Calculated properties

Q: What does r2SCAN+rVV10 give for a free-standing (10-10) film of 6 cation layers cut from wurtzite (P63mc) ZnO (2×1 cell, bare, doped with 1 Ca for Zn per 34 Å² cell, dopants in the outermost cation layer) (remark: not checked against measurements)?
A: The mean effective coordination number (ECoN) of Ca is 3.0, the average nearest-neighbor bond length of Ca is 2.181 Å, the mean net atomic charge of Ca from Bader analysis is 1.58 e and the mean Δ(bond vector) far from dopants is 0.00 Å.